compound & space group & system & functional & remark & result \\
\hline
Al3GaN4 & P3m1 & - & PET-MAD-S 1.6+D3(BJ) (machine-learned potential) & - & volume 10.6 Å³ per atom \\
Sb2Se2Te & - & sheet & DFT-r2SCAN & doubtful & ionization potential (IP) 5.13 eV \\
strontium lead zirconium oxide SrPbZr$_2$O$_6$ & P4/mmm & - & DFT-PBE & doubtful & m$_e$* 0.84 m_0 \\
Au4Al5Ga3 & P-43m & - & DFT-PBE & - & volume 18.8 Å³ per atom \\
AgCuCoSn & F-43m & at 10 GPa & DFT-PBE & - & density of states N(E) averaged over approximately E$_F$ ± 0.2 eV 0.655 states/eV per atom; mean Fermi velocity ⟨v$_F$⟩ 4.868 10⁵ m/s \\
CdZnSSe & P3m1 & -2.25% biaxial strain in the (0001) plane & DFT (LDA) & - & volume 21.8 Å³ per atom \\
AlAsIn$_2$P$_2$ & P3m1 & - & DFT-PBE & - & directional harmonic mean hole mass ⟨1/m$_h$*⟩⁻¹ 0.128 m_0; G$_{VRH}$ 33.24 GPa; Young's modulus E in the Hill approximation 84.53 GPa; elastic tensor component C$_{11}$ 111.1 GPa; elastic tensor component C$_{12}$ 38.99 GPa \\
SSeTeZn$_3$ & P3m1 & - & DFT-PBE & - & volume 24.3 Å³ per atom \\
TiMoN2 & P-6m2 & - & WC & - & elastic tensor component C$_{13}$ 144.2 GPa; elastic tensor component C$_{33}$ 570.3 GPa; elastic tensor component C$_{44}$ 86.17 GPa; Poisson's ratio ν$_H$ in the Hill approximation 0.391 \\
GeSi$_9$ & I-4 & - & GFN1-xTB (tight binding) & doubtful & m$_e$* 0.37 m_0 \\
Sb4SeS & Pc & - & DFT-PBEsol & - & theoretical density 6.442 g/cm3; average nearest-neighbor distance 2.695 Å; a 6.963 Å; b-axis length 11.46 Å; lattice constant c 4.029 Å; β (conventional cell) 106.4 ° \\
Cr3Si & Fm-3m & - & DFT-PBEsol & - & incompressibility 231 GPa \\